r²SCAN+D3(BJ) run on ZrTi₃Te₈ [R3̄m], two-dimensional (2D) nanosheet, 3-layer finished: cleavage energy E_cl = 0.39 J m-2
PET-MAD-S 1.6 (machine-learned potential) run on In2Al3BAs6 [Cm], Si substituting for In (site 2 of 2), 1 in 6 finished: substitution energy = 0.35 eV